Simulation summary

K2Ni3Te4 (space group Fmmm) | r2SCAN+rVV10 | electric field gradient V_zz at K: 1.29 ×10²¹ V/m² | η_Q(K): 0.15 | K quadrupolar coupling magnitude: 1.89 MHz | highest NQR transition frequency for K: 0.946 MHz | electric field gradient V_zz at Te: -4.53 ×10²¹ V/m² | η_Q(Te): 0.18
orthorhombic Al4Cu2Y (space group No. 62) | r2SCAN | ρλ product along the least favorable axis: 42.0 ×10⁻¹⁶ Ω m²
tetragonal Cl2HK (space group No. 140) | r2SCAN+rVV10 shifted to the HSE06 gap | n(E ⊥ c) at 589 nm: 1.70 | refractive index along the c axis at 589 nm: 1.57
monoclinic CsFO2Se (space group No. 11) | r2SCAN+rVV10 | electric field gradient V_zz at O: 12.2 ×10²¹ V/m² | η_Q(O): 0.47 | O quadrupolar coupling magnitude: 7.57 MHz | highest NQR transition frequency for O: 2.18 MHz | electric field gradient V_zz at F: 16.3 ×10²¹ V/m² | η_Q(F): 0.00
orthorhombic LaRh3Si2 (space group No. 74) | r2SCAN | E_form: -1.12 eV per atom
hexagonal C2Sc4SnTe (space group No. 187) | r2SCAN | average Bader charge of Sc: 1.67 e | average Bader charge of Sn: -1.10 e | average Bader charge of C: -2.24 e | average Bader charge of Te: -1.09 e
orthorhombic Al5Co6Sc (space group No. 65) | r2SCAN | magnetic moment per atom: 0.00 Bohr magnetons per atom
monoclinic strontium triarsenide (space group No. 12) | r2SCAN+rVV10 | electron effective mass along a: 0.16 m_e | conduction-band effective mass along b: 0.41 m_e | out-of-plane (⊥ ab) electron effective mass m*: 1.6 m_e
NiRhSi (space group Pnma) | r2SCAN | unscreened plasma frequency: 2.62 eV | root-mean-square Fermi velocity: 2.14 ×10⁵ m/s | ρ_0 × λ: 16.5 ×10⁻¹⁶ Ω m² | plasma frequency along the direction where it is lowest: 2.19 eV | maximum plasma energy ħω_p: 2.93 eV | electrical resistivity times electron mean free path (ρ·λ) for transport along the best axis: 14.4 ×10⁻¹⁶ Ω m²
orthorhombic Ga2PtSr (space group No. 63) | r2SCAN | density of states at the Fermi energy including spin-orbit interaction: 0.42 per eV per atom
triclinic Ga2MgO6V (space group No. 1) | r2SCAN+U | 4s-projected electron count per Ga site in the occupied bands: 0.5 | mean energy of the filled gallium 4s states measured from the valence band edge: -6.85 eV | 4p-projected electron count per Ga site in the occupied bands: 0.7 | mean energy of the filled gallium 4p states measured from the valence band edge: -4.90 eV | 3d-projected electron count per V site in the occupied bands: 2.9 | mean energy of the filled vanadium 3d states measured from the valence band edge: -3.36 eV
Cs3MnBr7 (space group P4/mbm) | r2SCAN+U+rVV10 | DOS effective mass m_d* of the conduction band: 4.3 m_e | N_C (300 K): 2.2e+20 per cm³ | energy difference from the first conduction band to the next with the same spin: 0.00 eV | spin splitting between the conduction band edges: 2.26 eV | m_h: 4.0 m_e | m*_DOS,h: 8.2 m_e
monoclinic BiNa2NpSe4 (space group No. 10) | r2SCAN+rVV10 | electric field gradient V_zz at Bi: 6.96 ×10²¹ V/m² | η_Q(Bi): 0.30 | Bi quadrupolar coupling magnitude: 71.1 MHz | highest NQR transition frequency for Bi: 11.8 MHz
KMgZnCl5 (space group C2/c) | r2SCAN+rVV10 shifted to the HSE06 gap | long-wavelength refractive index: 1.68 | ε_inf: 2.82 | n(589 nm): 1.70 | long-wavelength Δn: 0.020 | optical anisotropy Δn (589 nm): 0.022 | ν_d: 47
triclinic C15H11MnN12 (space group No. 2) | r2SCAN+rVV10 | Mn atomic magnetic moment μ(Mn): 3.28 Bohr magnetons
rhombohedral Na3S8Y3Zr (space group No. 166) | r2SCAN shifted to the HSE06 gap | long-wavelength refractive index: 2.27 | ε_inf: 5.17 | n(589 nm): 2.41 | long-wavelength Δn: 0.162 | optical anisotropy Δn (589 nm): 0.210 | ν_d: 11
praseodymium stannate pyrochlore | r2SCAN shifted to the HSE06 gap | direct absorption edge (α = 10 μm⁻¹): 5.69 eV | direct contribution to the absorption coefficient at 589 nm: 0.00 per μm | theoretical maximum power conversion efficiency of a 0.5 μm thick solar cell from direct absorption: 0.0 %
tetragonal BaLa2O5Zn (space group No. 140) | r2SCAN | bandgap pressure coefficient α_P: -10.8 meV/GPa | computed band gap volume deformation potential: 1.27 eV | computed derivative of the smallest direct gap with respect to ln V: 0.26 eV | incompressibility K: 118 GPa
orthorhombic F6RhTlZn (space group No. 74) | r2SCAN | 6s-projected electron count per Tl site in the occupied bands: 1.9 | mean energy of the filled thallium 6s states measured from the valence band edge: -3.47 eV | 6p-projected electron count per Tl site in the occupied bands: 0.3 | mean energy of the filled thallium 6p states measured from the valence band edge: -4.05 eV | 3d-projected electron count per Zn site in the occupied bands: 9.9 | mean energy of the filled zinc 3d states measured from the valence band edge: -4.20 eV
BaSrPt2As2 (space group P-3m1) | r2SCAN+rVV10 | interband ε_2 at 3 eV: 4.1 | interband ε_2 at 5 eV: 6.0
V5W4Mo (space group P4/mmm) | r2SCAN | unscreened plasma energy of the conduction electrons: 7.37 eV | minimum unscreened plasma energy over polarizations: 6.91 eV | lowest plasmon energy: 11.85 eV | solar absorptance of an opaque sample: 35 % | visible transmittance T_vis at a film thickness of 10 nm: 17 % | width of the hyperbolic region: 0.00 eV
hexagonal Ge3In6Ir5La7 (space group No. 174) | r2SCAN | 5s-projected electron count per In site in the occupied bands: 1.2 | band center ε_5s − E_F of occupied In states: -5.60 eV | 5p-projected electron count per In site in the occupied bands: 2.0 | band center ε_5p − E_F of occupied In states: -2.51 eV | 4s-projected electron count per Ge site in the occupied bands: 1.3 | band center ε_4s − E_F of occupied Ge states: -8.61 eV
CmBrCl2 (space group Pm) | HSE06 | computed energy band gap: 5.05 eV
orthorhombic BaCuLaS2Se (space group No. 63) | r2SCAN+rVV10 shifted to the HSE06 gap | long-wavelength refractive index: 2.43 | ε_inf: 5.91 | n(589 nm): 2.60 | long-wavelength Δn: 0.100 | optical anisotropy Δn (589 nm): 0.114 | direct absorption edge (α = 1 μm⁻¹): 2.61 eV